First-principles data

Crystal & System & Method & Remark & Mean static electronic polarizability ⟨α⟩ [Å^3] \\
\hline
gaseous MoOCl2 & name: dichlorooxomolybdenum & ωB97M-V without VV10//ωB97X-D3(BJ) & not checked against measurements & 10.3 \\